DFT results

## ScGa2BN4 in P3m1
PET-MAD-S 1.6 (machine-learned potential) results
ΔH_f: -0.76 eV per atom